First-principles data

Cu3ZnCr8Se16 (space group R3m), at 600 K by DFT-r2SCAN (remark: metallic, and in good metals electrons carry most of the heat; the lattice part leaves out scattering by electrons, so may be too high) -> lattice thermal conductivity along the a axis 4.8 W/(m K), lattice thermal conductivity along [010] 4.8 W/(m K), phonon thermal conductivity parallel to c 5.1 W/(m K)
RbI$_{3}$ (rubidium triiodide) (space group Pnma, no. 62), for T = 300 K by r2SCAN+rVV10 -> lattice thermal conductivity 0.27 W/(m K), κ$_{lat}$ without phonon-isotope scattering 0.27 W/(m K), κ$_{lat}$ (grain size 100 nm) 0.25 W/(m K), lattice thermal diffusivity 0.28 mm²/s, volumetric heat capacity at constant volume 0.96 MJ/(m³ K), specific-heat-weighted anharmonic phonon linewidth in percent of frequency 6.4
AlFeLa$_{3}$S$_{7}$ (space group P6$_{3}$, no. 173), for T = 300 K by DFT-r2SCAN -> lattice thermal conductivity along the a axis 0.77 W/(m K), lattice thermal conductivity along [010] 0.77 W/(m K), phonon thermal conductivity parallel to c 1.3 W/(m K)
N$_{2}$O$_{3}$Ti$_{3}$ (space group Cmcm, no. 63), for T = 600 K by DFT-r2SCAN -> lattice thermal conductivity along the a axis 5.3 W/(m K), lattice thermal conductivity along [010] 4.3 W/(m K), phonon thermal conductivity parallel to c 5.4 W/(m K)
beta-copper tetraborate, for T = 600 K by DFT-r2SCAN -> lattice thermal conductivity 13 W/(m K), κ$_{lat}$ without phonon-isotope scattering 13 W/(m K), κ$_{lat}$ (grain size 100 nm) 9.0 W/(m K), lattice thermal diffusivity 2.9 mm²/s, volumetric heat capacity at constant volume 4.44 MJ/(m³ K), specific-heat-weighted anharmonic phonon linewidth in percent of frequency 1.3
AgAs$_{2}$La$_{2}$MnO$_{2}$ (space group P$\bar{4}$m2, no. 115), for T = 300 K by DFT-r2SCAN (remark: metallic, and in good metals electrons carry most of the heat; the lattice part leaves out scattering by electrons, so may be too high) -> lattice thermal conductivity along the a axis 4.1 W/(m K), lattice thermal conductivity along [010] 4.1 W/(m K), phonon thermal conductivity parallel to c 1.4 W/(m K)
Ho$_{2}$O$_{7}$Si$_{2}$ (space group Pnma, no. 62), for T = 600 K by DFT-r2SCAN -> lattice thermal conductivity along the a axis 2.5 W/(m K), lattice thermal conductivity along [010] 3.2 W/(m K), phonon thermal conductivity parallel to c 3.0 W/(m K)
Li$_{5}$O$_{6}$Re (space group C2/m, no. 12), for T = 300 K by DFT-r2SCAN -> lattice thermal conductivity 3.6 W/(m K), κ$_{lat}$ without phonon-isotope scattering 3.6 W/(m K), κ$_{lat}$ (grain size 100 nm) 2.9 W/(m K), lattice thermal diffusivity 1.0 mm²/s, volumetric heat capacity at constant volume 3.57 MJ/(m³ K), specific-heat-weighted anharmonic phonon linewidth in percent of frequency 5.6